Simulation summary

[DFT-r2SCAN] HfZr₄Zn₃ (P4/mmm), vanadium substituting for Zr (next to 4 Hf, 4 Zn and 4 Zr), 1 in every 16 substituted: electronic DOS in a window of about ±0.4 eV centered on the Fermi energy = 0.753 states/eV per atom, spin polarization ratio near the Fermi energy = -0.68 %
[HSE03] Y₅N (R-3m), P substituting for N (P_N), 1 in every 4 substituted: electronic DOS in a window of about ±0.4 eV centered on the Fermi energy = 1.031 states/eV per atom
[r2SCAN+SOC] Sr₂MgRh₄As₃ (C222), Sn substituting for As (Sn_As) (4-fold site), 1 in every 9 substituted: electronic DOS in a window of about ±0.4 eV centered on the Fermi energy = 0.457 states/eV per atom
[DFT-PBEsol] Nb₈CN₄ (P4/mmm): electronic DOS in a window of about ±0.4 eV centered on the Fermi energy = 0.584 states/eV per atom
[DFT (LDA)] SrZnGa₃ (Fmm2): electronic DOS in a window of about ±0.4 eV centered on the Fermi energy = 0.328 states/eV per atom
[r2SCAN+SOC] CaInGe (P6₃/mmc): electronic DOS in a window of about ±0.4 eV centered on the Fermi energy = 0.190 states/eV per atom
[DFT (LDA)] Mg₅Y (R32), neutral interstitial C (Cᵢ), calculated in a cell of 24 atoms: electronic DOS in a window of about ±0.4 eV centered on the Fermi energy = 0.543 states/eV per atom
[DFT-r2SCAN] gadolinium iridate (Gd₂Ir₂O₇) (Fd-3m): electronic DOS in a window of about ±0.4 eV centered on the Fermi energy = 0.331 states/eV per atom, spin polarization ratio near the Fermi energy = -27.47 %, largest single-site spin moment (m_max) = 6.908 μB
[DFT-HSE06] Ta₅Ti₃C₈ (C222), W substituting for Ti (W_Ti) (site 2 of 2), 1 in every 6 substituted: electronic DOS in a window of about ±0.4 eV centered on the Fermi energy = 0.248 states/eV per atom
[r2SCAN-L] ZrGaSe (P4/nmm), neutral Ga-on-Zr antisite (Ga_Zr), calculated in a cell of 24 atoms: electronic DOS in a window of about ±0.4 eV centered on the Fermi energy = 0.478 states/eV per atom
[HISS] Zr₄NbGa₃ (I4/mcm), Ta substituting for Zr (Ta_Zr), dopant: Ta, 4.17%: electronic DOS in a window of about ±0.4 eV centered on the Fermi energy = 0.722 states/eV per atom
[AM05] Co₂Al₅ (P6₃/mmc), Zn substituting for Co (Zn_Co) (6-fold site), 1 in every 8 substituted: electronic DOS in a window of about ±0.4 eV centered on the Fermi energy = 0.331 states/eV per atom
[DFT-PBEsol] K2NiF4-type distrontium ruthenate, Bi substituting for Ru (Bi_Ru), 1 in every 5 substituted: electronic DOS in a window of about ±0.4 eV centered on the Fermi energy = 0.417 states/eV per atom
[DFT-PBEsol] MnCuGa (P-62m), Al substituting for Ga, 1 in 9: electronic DOS in a window of about ±0.4 eV centered on the Fermi energy = 0.570 states/eV per atom, spin polarization ratio near the Fermi energy = -39.15 %, total spin moment ms of the cell = 27.11 μB, largest single-site spin moment (m_max) = 3.031 μB
[MS-PBEl] Bi₂Pd (Pa-3): electronic DOS in a window of about ±0.4 eV centered on the Fermi energy = 0.452 states/eV per atom
[OFR2] SrMg2SnSi (I4mm): electronic DOS in a window of about ±0.4 eV centered on the Fermi energy = 0.330 states/eV per atom
[DFT (LDA)] Cu₄Sn₃Bi (Pmm2), Cd substituting for Bi (Cd_Bi), 1 in every 4 substituted: electronic DOS in a window of about ±0.4 eV centered on the Fermi energy = 0.341 states/eV per atom
[OFR2] ditantalum silicide (Ta₂Si) (Pnma), neutral Ta vacancy (V_Ta) (9-fold site), calculated in a cell of 24 atoms: electronic DOS in a window of about ±0.4 eV centered on the Fermi energy = 0.394 states/eV per atom
[WC] LaPdBi₂ (C2/m), neutral La self-interstitial (Laᵢ), calculated in a cell of 32 atoms: electronic DOS in a window of about ±0.4 eV centered on the Fermi energy = 0.493 states/eV per atom
[DFT-PBEsol] D019 Ti₃Sn (P6₃/mmc), Bi substituting for Sn (Bi_Sn), 1 in every 6 substituted: electronic DOS in a window of about ±0.4 eV centered on the Fermi energy = 1.230 states/eV per atom
[DFT-HSE06] Ca₂PtNiN (P4/mmm), Pd substituting for Pt (Pd_Pt), 1 in every 6 substituted: electronic DOS in a window of about ±0.4 eV centered on the Fermi energy = 0.294 states/eV per atom
[DFT-PBEsol] Ru₉Ir₅ (P3m1), Co substituting for Ru (Co_Ru) (site 4 of 9), dopant: Co, 3.7%: electronic DOS in a window of about ±0.4 eV centered on the Fermi energy = 0.903 states/eV per atom, spin polarization ratio near the Fermi energy = -0.19 %, largest single-site spin moment (m_max) = 0.409 μB
[DFT (LDA)] Ta₂Mo₅C₃N₄ (P-6m2): electronic DOS in a window of about ±0.4 eV centered on the Fermi energy = 0.422 states/eV per atom
[MGGAC] Fe₆Co₂PdNi₃ (P2/m), Al substituting for Co (Al_Co), 1 in every 4 substituted: electronic DOS in a window of about ±0.4 eV centered on the Fermi energy = 0.684 states/eV per atom, spin polarization ratio near the Fermi energy = -58.95 %, total spin moment ms of the cell = 43.22 μB, largest single-site spin moment (m_max) = 2.953 μB
[MS0] Hf₃RhCoCuAl₃ (P-6), neutral Al-on-Hf antisite (Al_Hf), calculated in a cell of 27 atoms: electronic DOS in a window of about ±0.4 eV centered on the Fermi energy = 0.426 states/eV per atom
[DFT (LDA)] HfNb₂C₃ (P-3m1): electronic DOS in a window of about ±0.4 eV centered on the Fermi energy = 0.306 states/eV per atom
[WC] A15 V₃Sn: electronic DOS in a window of about ±0.4 eV centered on the Fermi energy = 1.404 states/eV per atom
[r2SCAN+D3(BJ)] La2IrO5 (I-4): electronic DOS in a window of about ±0.4 eV centered on the Fermi energy = 0.348 states/eV per atom, largest single-site spin moment (m_max) = 0.932 μB
[mBEEF] LaY₃Pd₁₂ (P4/mmm), neutral La-on-Y antisite (La_Y) (site 1 of 2), calculated in a cell of 32 atoms: electronic DOS in a window of about ±0.4 eV centered on the Fermi energy = 0.483 states/eV per atom
[DFT (LDA)] Ca₄GaP (P4/mmm), neutral Ga-on-P antisite (Ga_P), calculated in a cell of 24 atoms: electronic DOS in a window of about ±0.4 eV centered on the Fermi energy = 0.585 states/eV per atom
[DFT-r2SCAN] HfAuAg (P4/nmm), neutral Hf vacancy, 24-atom cell: electronic DOS in a window of about ±0.4 eV centered on the Fermi energy = 0.492 states/eV per atom
[DFT-PBEsol] V₃Cr₄ (R-3), Mn substituting for Cr (Mn_Cr) (next to 8 Cr), 1 in every 16 substituted: electronic DOS in a window of about ±0.4 eV centered on the Fermi energy = 0.779 states/eV per atom